First-principles data

trigonal strontium palladium iridium oxide SrPdIrO₆ (P3̄1c, trigonal), T/K = 600 | DFT-r2SCAN | median speed of heat-carrying phonons along the lowest-κ direction: 1.6 km/s | κ-weighted median phonon lifetime for transport along the least conductive direction: 6.2 ps
tetragonal intermetallic LuZnSn₂ (P4/nmm, tetragonal) | DFT-r2SCAN | high-energy cut-off of the phonon spectrum: 22 meV
monoclinic B₂BaMnO₅ (P2₁/c, monoclinic) | r2SCAN+U and HSE06 | static k value: 7.7
tetragonal Ba₄BiOP (I4mm, tetragonal), electrons | HSE06+SOC | S (900 K, doping 1e+18 cm⁻³): -369 uV/K | S (900 K, doping 1e+19 cm⁻³): -309 uV/K | S (900 K, doping 1e+20 cm⁻³): -144 uV/K
rhombohedral zinc hexafluorogermanate (R3̄, rhombohedral), T/K = 300 | DFT-r2SCAN | frequency at 50% cumulative lattice thermal conductivity: 62 cm-1 | frequency at 90% cumulative lattice thermal conductivity: 140 cm-1
ZnH2Se2O8 (P21/c) | DFT-r2SCAN | rms displacement of Se along the a axis at 298 K: 0.099 Å | Se rms displacement from equilibrium along b, ⟨u_b²⟩^(1/2), at 298 K: 0.094 Å | rms vibrational amplitude of selenium in the c direction at 298 K: 0.110 Å | rms displacement of O along the a axis at 298 K: 0.138 Å | O rms displacement from equilibrium along b, ⟨u_b²⟩^(1/2), at 298 K: 0.135 Å | rms vibrational amplitude of oxygen in the c direction at 298 K: 0.140 Å
La4N2S3 (C2/m), at 300 K | r2SCAN+rVV10 | median speed of heat-carrying phonons along the highest-κ direction: 1.8 km/s | median lifetime of heat-carrying phonons along the direction of highest thermal conductivity: 16 ps
K2V3O8 (P4bm) | r2SCAN+U | minimum V–O interatomic distance: 1.60 Å | minimum K–O interatomic distance: 2.77 Å
hexagonal boron trichloride (P6₃/m, hexagonal) | r2SCAN+rVV10 | rms vibrational amplitude of boron in the c direction at 298 K: 0.190 Å | rms vibrational amplitude of boron in a direction perpendicular to c at 298 K: 0.184 Å | rms vibrational amplitude of chlorine in the c direction at 298 K: 0.255 Å | rms vibrational amplitude of chlorine in a direction perpendicular to c at 298 K: 0.205 Å
HfSnS3 (Pnma) | r2SCAN+SOC (remark: The undoped crystal's own electrons and holes change the coefficient by 10 μV/K or more up to 10¹⁸ per cm³ at 900 K, and the second set's often at heavier doping and lower temperature too. Those values hang on the gap, and on giving electrons and holes the same relaxation time. r2SCAN usually makes a gap too narrow. HSE06 gives these bands a gap of 1.67 eV) | undoped thermopower at 600 K with ∇T along a: 1075 uV/K | undoped thermopower at 900 K with ∇T along a: 659 uV/K | Seebeck coefficient Sb of the undoped material at 600 K: -675 uV/K | Seebeck coefficient Sb of the undoped material at 900 K: -485 uV/K | Seebeck coefficient along c at zero doping and T = 600 K: 876 uV/K | Seebeck coefficient along c at zero doping and T = 900 K: 630 uV/K
RbCeSe2 (R-3m) | r2SCAN+rVV10 | single-axis rms displacement u_rms (Rb, 298 K): 0.131 Å | single-axis rms displacement u_rms (Ce, 298 K): 0.092 Å | single-axis rms displacement u_rms (Se, 298 K): 0.101 Å
orthorhombic zinc orthostannate (Cmmm, orthorhombic) | DFT-r2SCAN | cell volume per atom: 11.7 Å³ per atom
cubic intermetallic Li₂IrIn (F4̄3m, cubic) | PBEsol+SOC | phonon energy at which the cumulative resistivity at 77 K reaches 50% of its total: 6.5 meV
trigonal MoS₂Se₆W₃ (P3m1, trigonal) | r2SCAN+rVV10 and r2SCAN | frequency of the most intense IR-active phonon: 290 cm-1 | intensity of the strongest infrared line: 90.1 km/mol | IR intensity summed over all modes: 170 km/mol | highest polar LO phonon frequency: 423 cm-1
tetragonal magnesium zinc selenide MgZn₃Se₄ (I4̄2m, tetragonal) | DFT-r2SCAN | conduction-band Fröhlich electron–phonon coupling constant: 0.468 | Eb (electron polaron): 15 meV | e⁻ polaron eff. mass: 0.16 m0 | Fröhlich coupling constant α for holes: 1.06 | h⁺ polaron binding energy: 35 meV | m* (hole polaron): 1.1 m0
orthorhombic lithium beryllium silicate (C222₁, orthorhombic), T/K = 600 | DFT-r2SCAN | cutoff frequency for 50% of the phonon heat transport in 100 nm grains: 113 cm-1 | cutoff frequency for 90% of the phonon heat transport in 100 nm grains: 343 cm-1